Simulation summary

- C18H18Br2N2O2 in P-1: r2SCAN+rVV10 mean net atomic charge of C from Bader analysis 0.20 e, mean net atomic charge of H from Bader analysis 0.10 e, mean net atomic charge of O from Bader analysis -1.27 e, mean net atomic charge of N from Bader analysis -1.34 e, mean net atomic charge of Br from Bader analysis -0.10 e
- B1 Pd3 Pt1 in Imma: DFT-r2SCAN mean net atomic charge of Pd from Bader analysis -0.03 e, mean net atomic charge of Pt from Bader analysis -0.39 e, mean net atomic charge of B from Bader analysis 0.48 e
- Au2 Rb2 S4 Sn1 in P1̄: r2SCAN+rVV10 mean net atomic charge of Rb from Bader analysis 0.83 e, mean net atomic charge of Au from Bader analysis 0.03 e, mean net atomic charge of Sn from Bader analysis 1.58 e, mean net atomic charge of S from Bader analysis -0.83 e
- CaTaNbIr2 in I-4m2: DFT-r2SCAN mean net atomic charge of Ca from Bader analysis 1.41 e, mean net atomic charge of Ta from Bader analysis 1.24 e, mean net atomic charge of Nb from Bader analysis 1.21 e, mean net atomic charge of Ir from Bader analysis -1.93 e
- Ga1 Mg6 Rh5 in Immm: DFT-r2SCAN mean net atomic charge of Mg from Bader analysis 1.58 e, mean net atomic charge of Rh from Bader analysis -1.76 e, mean net atomic charge of Ga from Bader analysis -0.68 e
- Cs2KPa2O7 in I4/mmm: DFT-r2SCAN mean net atomic charge of Cs from Bader analysis 0.85 e, mean net atomic charge of K from Bader analysis 0.86 e, mean net atomic charge of Pa from Bader analysis 2.94 e, mean net atomic charge of O from Bader analysis -1.21 e
- C₁₀H₁₀Cl₄MnN₂ in C2/c: r2SCAN+rVV10 mean net atomic charge of N from Bader analysis -1.36 e, mean net atomic charge of H from Bader analysis 0.23 e, mean net atomic charge of Mn from Bader analysis 1.44 e, mean net atomic charge of C from Bader analysis 0.20 e, mean net atomic charge of Cl from Bader analysis -0.76 e
- NiGeF6 in R-3: r2SCAN+U mean net atomic charge of Ni from Bader analysis 1.56 e, mean net atomic charge of Ge from Bader analysis 2.83 e, mean net atomic charge of F from Bader analysis -0.73 e